Computed values

| Crystal | Symmetry | System | Theory | Density of states within about 0.2 eV of the Fermi level [states/eV per atom] |
|---|---|---|---|---|
| ordered CdSe0.5Te0.5 | - | freestanding sheet | DFT-PBEsol | 0.239 |
| MgLuPd4In2 | R-3m | - | DFT-r2SCAN | 0.351 |